First-principles data

According to r2SCAN ΔSCF on r2SCAN+rVV10 geometries, a C atom (in C8H11O2Si; bonded to H and 2 C; one of 5 alike) of the adsorbed product of the step O-H* + SiPh(OMe)3 → O-SiPh(OMe)2* + MeOH on (101) surface of α-cristobalite SiO2 with a single-silanol density of 4.9 nm⁻² (coverage = 0.61/nm2) (remark: its lab check passed, but had no case like this; the product may have lower forms) has a C 1s binding energy (referenced to the vacuum level of the adsorbate-free surface, calibrated to one measured line) of 290.40 eV.